Within r²SCAN, InF3 (indium fluoride) in C2/m, monoclinic is found to have an electronic dielectric permittivity εel (r2SCAN meta-GGA) of 2.16.

Within r2SCAN+rVV10, NiSb7As24Te48 in P1, triclinic is found to have a bulk modulus K of 23 GPa.

Within r2SCAN+rVV10, ordered Hf0.75Ti0.25O2 in I-42m, tetragonal is found to have a density of 9.11 g/cm³, an energy above the convex hull of competing phases of 29 meV atom⁻¹ and a cohesive energy Ec of 7.69 eV atom⁻¹.

K2Li2SnTe4 in Ibam, orthorhombic was studied in r2SCAN+rVV10, where its density equals 4.02 g/cm³, its energy above the convex hull of competing phases equals 11 meV atom⁻¹ and its cohesive energy Ec equals 3.00 eV atom⁻¹.